We ran r2SCAN on Ra3Ta4O12 [Im-3m] and found that its shear modulus of elasticity is 121 GPa and its elastic modulus is 302 GPa. We ran r2SCAN on monoclinic ordered Hf0.5Zr2.5C2 [#12] and found that its shear modulus of elasticity is 103 GPa and its elastic modulus is 256 GPa.